{"compound": "GaAl4S8", "space_group": "F-43m", "method": "r²SCAN+rVV10", "bulk modulus K [GPa]": 74}
{"compound": "Ta2SiC3", "space_group": "R3m", "method": "r2SCAN", "bulk modulus K [GPa]": 269}
{"compound": "Sr5Ti4NbN10", "space_group": "P4/n", "method": "r²SCAN+rVV10", "bulk modulus K [GPa]": 135}
{"compound": "Hf4AsN4Te", "space_group": "P2/m", "method": "r2SCAN", "bulk modulus K [GPa]": 156}
{"compound": "SrCa2Ni3Ir3", "space_group": "P2", "method": "r2SCAN", "bulk modulus K [GPa]": 130}
{"compound": "Sr4CdSn11O16", "space_group": "P1", "method": "r2SCAN", "bulk modulus K [GPa]": 40}
{"compound": "ScHf7N10", "space_group": "Pm", "method": "r2SCAN", "bulk modulus K [GPa]": 189}
{"compound": "CsZn4Ga3Al2Te3Se9", "space_group": "P1", "method": "r²SCAN+rVV10", "bulk modulus K [GPa]": 39}
{"compound": "Y2Ni4Ga3", "space_group": "Cmce", "method": "r2SCAN", "bulk modulus K [GPa]": 123}
{"compound": "Hf11Sn2N10", "space_group": "P-6m2", "method": "r2SCAN", "bulk modulus K [GPa]": 211}
{"compound": "CsNaCa2Re2O10", "space_group": "P21/m", "method": "r2SCAN", "bulk modulus K [GPa]": 22}
{"compound": "Co2TiSi", "space_group": "P63/mmc", "method": "r2SCAN", "bulk modulus K [GPa]": 184}